First-principles data

When a surface O atom (bonded to 3 Hf, and to Zr of the adsorbate; 1.4 Å below the adsorbate-free surface's top heavy atom) beside the adsorbed product of the step O-H* + O-Zr(C5H5)(NMe2)2* → (O)2Zr(C5H5)(NMe2)* + HNMe2 (earlier: ZrCp(NMe2)3 binds at O-H and loses NMe2 as HNMe2) on hydroxylated (-111) face of monoclinic-phase HfO2 bearing 2.3 terminal and 2.3 bridging OH groups per square nanometer (coverage 0.76 × 10¹⁴ cm⁻²) is calculated with r2SCAN ΔSCF on r2SCAN+rVV10 geometries (remark: its lab check passed, but had no case like this; the product may have lower forms), the O 1s BE (vs. E_vac of the adsorbate-free surface, one-point calibration to experiment) is 534.80 eV, the O 1s binding energy shift relative to the substrate peak is -0.41 eV, the O 1s XPS shift due to initial-state effects, measured from the substrate's own peak is -0.32 eV and the final-state contribution to the O 1s core-level shift relative to the substrate peak is -0.09 eV.
We ran PBEsol ΔSCF on r2SCAN+rVV10 geometries on a surface O atom (bonded to Si, and to Mg of the adsorbate; 0.3 Å below the adsorbate-free surface's top heavy atom) beside the adsorbed product of the step O-Mg(C5H5)* + O3 → O-Mg(C5H5O3)* (earlier: MgCp2 binds at O-H and loses Cp as CpH) on (101)-oriented α-cristobalite SiO2 with a single-silanol surface concentration of 4.9 × 10¹⁴ cm⁻² (coverage 0.61 × 10¹⁴ cm⁻²) (remark: its lab check passed, but had no case like this; the product may have lower forms) and found that its O 1s BE (vs. E_vac of the adsorbate-free surface, one-point calibration to experiment) is 535.78 eV and its O 1s binding energy shift relative to the substrate peak is -2.16 eV.
We ran PBEsol ΔSCF on r2SCAN+rVV10 geometries on a surface O atom (bonded to 3 Zn, and to Sn of the adsorbate; 0.1 Å below the adsorbate-free surface's top heavy atom) beside the adsorbed product of the step Sn(NMe2)4 → Sn(NMe2)3* + NMe2* on bare wurtzite ZnO(10-10) (coverage 0.75 per nm²) (remark: its lab check passed, but had no case like this; the product may have lower forms) and found that its O 1s BE (vs. E_vac of the adsorbate-free surface, one-point calibration to experiment) is 535.63 eV and its O 1s binding energy shift relative to the substrate peak is 0.02 eV.